First-principles data

* Y2Sc2BBr5 in No. 12, neutral Sc on the Y site, 30-atom supercell, referenced to the pure elements: PBEsol defect formation energy 0.19 eV
* Al6C3N2 in No. 166: mBEEF computed highest occupied to lowest unoccupied eigenvalue gap 0.040 eV
* In6AlGaAs2Sb6 in No. 8: HSE06 (remark: doubtful: it includes the strain energy of another functional's geometry) energy of mixing ΔE_mix (reference states: In3GaAsSb3 and In3AlAsSb3, both in space group R3m) 0.495 meV/atom
* RbKS in No. 62, (001)-oriented surface, t_film = 9.4 Å: HSE06 electron affinity 0.93 eV
* RuPtNi2Si8 in No. 2, neutral vacant Ni site, 36-atom supercell, referenced to the pure elements: HSE06 (remark: doubtful: it includes the strain energy of another functional's geometry) defect formation energy 2.82 eV
* Cd2Hg2S3Te in Pm, neutral Hg-on-Te antisite, 32-atom cell, from the pure elements: LDA defect formation energy 1.56 eV
* ordered HgS0.25Se0.75 in No. 31, Te substitutional on Se (site 2 of 2), 1 of 12 replaced: LDA (remark: doubtful: it includes the strain energy of another functional's geometry) energy of substitution 0.18 eV
* CoIn6 in P4/mmm, Zn substituting for In (site 1 of 3), 1 in 24: r2SCAN+SOC DOS near EF (about ±0.4 eV) 0.547 states/eV per atom
* BaHg2 in No. 74: LDA DOS near EF (about ±0.2 eV) 0.694 states/eV per atom
* RbKMnF6 in No. 216: HSE06 computed widest gap in the density of states around EF 5.739 eV, computed highest occupied to lowest unoccupied eigenvalue gap 5.739 eV, maximum local spin moment 2.670 μ_B
* Zr3CuAl3Si2 in P-62m, (10-10) surface, 5.8 Å film: PET-MAD-S 1.6 (machine-learned potential) specific surface energy 1.80 J/m^2
* Sr2Pd2Ag in No. 127: HSE06 DOS near EF (about ±0.4 eV) 0.383 states/eV per atom
* MgCoO3 in No. 148, N substitutional on O, 1 of 24 replaced: PBEsol total spin moment ms of the cell 7 μ_B, maximum local spin moment 0.742 μ_B
* Co3NiSe2S6 in C2/m: HSE06 DOS near EF (about ±0.4 eV) 0.339 states/eV per atom
* orthorhombic TiNiSi, neutral Ni on the Si site, 24-atom supercell, referenced to the pure elements: WC (remark: doubtful: it includes the strain energy of another functional's geometry) defect formation energy 2.39 eV
* PtSbAs in P21/c, (001) surface, 9.4 Å film: r2SCAN+SOC electron work function 4.93 eV